First-principles data

Task: estimate the HSE06 result for a (11-20)-oriented InGa3AlP5 surface (R3m) (film 7.8 angstroms in thickness).
Answer: ionization energy 5.85 eV

Task: estimate the LDA result for a (001)-oriented Zr2N surface (P4_2/mnm) (film 8.2 angstroms in thickness).
Answer: density of states within about 0.2 eV of the Fermi level 0.899 states/eV per atom

Task: estimate the r2SCAN+rVV10 result for a germanium substitutional on silicon (Ge_Si) (next to 2 Si, 4 Ti and 3 Zr) in ordered Zr0.5Ti0.5Si (Pmn2_1) (1/16 substitution) (remark: doubtful: it includes the strain energy of another functional's geometry).
Answer: substitution energy 0.29 eV

Task: estimate the optB88-vdW result for a (100)-oriented zirconia surface (P4_2/nmc) (film 8.9 angstroms in thickness).
Answer: electron affinity 2.60 eV
In experiments on ZrO2 (phase not stated), the electron affinity is 2.5 eV.